| compound | case | method | remark | electromechanical coupling coefficient k_t² [%] |
|---|---|---|---|---|
| Mg-doped wurtzite ZnS with Mg on 4.17% of cation sites | zero stress, one Zn46Mg2S48 special quasirandom structure (SQS) | r2SCAN+rVV10 | not checked against measurements | 0.5 |